Computed values

We ran PBE linear response, mean field on MnAs2 (Pnnm) (transition: Curie) and found that its mean-field T_C from linear-response exchange parameters is 109 K.